a Si vacancy near the interface of SiO2 on Si(001) (model 3), 2.0 Å into the Si from interface 2, at a site bonded to 4 Si / TASK (remark: one site in one model; shallow levels aren't counted; the defect moves or rebonds away from this site; includes a wider rearrangement of the stack) / stable defect charge state q from VBM to CBM of Si 0.00 e